When the acetic acid-assisted hydrolysis of the Si-N bond of Si(NHSiH3)2(OH)-NHSiH3 (a cluster model of silicon nitride) in aqueous solution (plus 3 explicit H2O, etchant conc. 1 M, proceeding associatively) is calculated with ωB97M-V/SMD//B3LYP-D4 (remark: this method missed its lab check; the change with temperature is unreliable; ωB97M-V's Si-N barriers are far below those from measured etch rates), the ΔG‡ at 80 °C (maximum rise in G from the reactants or any prior minimum) is 71.8 kJ mol⁻¹ and the log10(k_Eyring/s⁻¹) per bond at 80 °C with 1 mol/L etchant is 2.2.
We ran ωB97M-V/SMD//B3LYP-D4 on the aqueous cleavage of the Sn-O bond of Sn(OH)-OSnOH (a cluster model of SnO) by water (3 further explicit waters, in pure water, hydrolysis) (remark: this method missed its lab check; the change with temperature is unreliable; rough, as its top isn't a saddle; the metal has fewer neighbors than in many solids, so may react far more easily than its film; the metal may hold too few waters; ωB97M-V's barriers on metals are below measured ones; forms with a further bridge, which can be much lower, were left out) and found that its ΔG‡ at 80 °C (maximum rise in G from the reactants or any prior minimum) is 22.6 kJ mol⁻¹, its log10(k_Eyring/s⁻¹) per bond at 80 °C in pure water is 9.5, its ΔG‡ at 160 °C (maximum rise in G from the reactants or any prior minimum) is 21.9 kJ mol⁻¹ and its log10(k_Eyring/s⁻¹) per bond at 160 °C in pure water is 10.3.
We ran ωB97M-V/SMD//B3LYP-D4 on aqueous-phase oxidation of the Ge-Ge bond of GeH(GeH3)2-GeH3 (Ge cluster model) by H2O2 + NH3 (microsolvated by 3 additional waters, 1 M etchant with its components preassociated, oxidation in a single step) (remark: this method missed its lab check; the change with temperature is unreliable; ωB97M-V's barriers for Ge and SiGe are far above those from measured etch rates) and found that its ΔG‡ at 80 °C (maximum rise in G from the reactants or any prior minimum) is 155.6 kJ mol⁻¹ and its base-10 logarithm of the per-bond Eyring rate in s⁻¹ at 80 °C and a pre-associated etchant concentration of 1 mol L⁻¹ is -10.1.
We ran ωB97M-V/SMD//B3LYP-D4 on the H3PO4-assisted hydrolysis of the Si–Si bond in the silicon cluster model SiH(SiH3)F-SiH3 in aqueous solution (plus 3 explicit H2O, etchant conc. 1 M, proceeding associatively) (remark: this method missed its lab check; the change with temperature is unreliable) and found that its ΔG‡ at 80 °C (maximum rise in G from the reactants or any prior minimum) is 115.1 kJ mol⁻¹, its log10(k_Eyring/s⁻¹) per bond at 80 °C with 1 mol/L etchant is -4.2, its ΔG‡ at 160 °C (maximum rise in G from the reactants or any prior minimum) is 130.9 kJ mol⁻¹ and its log10(k_Eyring/s⁻¹) per bond at 160 °C with 1 mol/L etchant is -2.8.
We ran ωB97M-V/SMD//B3LYP-D4 on peroxyacetic acid/HF oxidation of the Si-Si bond in the silicon cluster model SiH2F-SiH3, in water (1 mol dm⁻³ preassociated etchant, 3 further water molecules treated explicitly, oxidation in more than one elementary step) (remark: this method missed its lab check; the change with temperature is unreliable) and found that its ΔG‡ at 80 °C (maximum rise in G from the reactants or any prior minimum) is 88.4 kJ mol⁻¹ and its base-10 logarithm of the per-bond Eyring rate in s⁻¹ at 80 °C and a pre-associated etchant concentration of 1 mol L⁻¹ is -0.2.
When the aqueous cleavage of the Si-Br bond of Si(SiH3)3-Br (a cluster model of silicon after a halogen's etch) by water (helped by HF) (3 further explicit waters, etchant at 1 mol/L, associative path) is calculated with ωB97M-V/SMD//B3LYP-D4 (remark: this method missed its lab check; the change with temperature is unreliable; another of the molecules may react from a side branch more easily; rough, as its top isn't a saddle), the ΔG‡ at 80 °C (maximum rise in G from the reactants or any prior minimum) is 44.6 kJ mol⁻¹ and the log10(k_Eyring/s⁻¹) per bond at 80 °C with 1 mol/L etchant is 6.3.
When the aqueous cleavage of the Sn-O bond of SnF3-OSn(OH)3 (a cluster model of SnO2) by H2O2 (keeping its O-O bond) (3 further explicit waters, etchant at 1 mol/L, a path on which the metal first binds the new group) is calculated with ωB97M-V/SMD//B3LYP-D4 (remark: this method missed its lab check; the change with temperature is unreliable; the metal has fewer neighbors than in many solids, so may react far more easily than its film; the metal may hold too few waters; ωB97M-V's barriers on metals are below measured ones; forms with a further bridge, which can be much lower, were left out), the Gibbs energy of activation at 80 °C taken as the largest increase from the reactants or any preceding minimum on or off the reaction path is 59.7 kJ mol⁻¹ and the log10(k_Eyring/s⁻¹) per bond at 80 °C with 1 mol/L etchant is 4.0.
When hydrolytic cleavage of the Ge–O bond in a Ge(OH)3-OSiH3 cluster representing the oxide of SiGe in water (associative path, 1 extra explicit water, pure water) is calculated with ωB97M-V/SMD//B3LYP-D4 (remark: this method missed its lab check; the change with temperature is unreliable), the ΔG‡ at 80 °C (maximum rise in G from the reactants or any prior minimum) is 89.2 kJ mol⁻¹, the log10(k_Eyring/s⁻¹) per bond at 80 °C in pure water is -0.3, the ΔG‡ at 160 °C (maximum rise in G from the reactants or any prior minimum) is 103.9 kJ mol⁻¹ and the log10(k_Eyring/s⁻¹) per bond at 160 °C in pure water is 0.4.
When the breaking of the silicon-silicon bond in Si(OH)3-SiH2F (a molecular model of silicon) by the HF2⁻ ion in water (plus 3 explicit H2O, etchant conc. 1 M, proceeding associatively) is calculated with ωB97M-V/SMD//B3LYP-D4 (remark: this method missed its lab check; the change with temperature is unreliable), the ΔG‡ at 80 °C (maximum rise in G from the reactants or any prior minimum) is 66.2 kJ mol⁻¹ and the log10(k_Eyring/s⁻¹) per bond at 80 °C with 1 mol/L etchant is 3.1.
When H2O2/F⁻ oxidation of the Ge-Ge bond in Ge(GeH3)3-GeH3, a cluster model of germanium, in water (microsolvated by 3 additional waters, 1 M etchant with its components preassociated, oxidation in a single step) is calculated with ωB97M-V/SMD//B3LYP-D4 (remark: this method missed its lab check; the change with temperature is unreliable; ωB97M-V's barriers for Ge and SiGe are far above those from measured etch rates), the ΔG‡ at 80 °C (maximum rise in G from the reactants or any prior minimum) is 171.1 kJ mol⁻¹ and the base-10 logarithm of the per-bond Eyring rate in s⁻¹ at 80 °C and a pre-associated etchant concentration of 1 mol L⁻¹ is -12.4.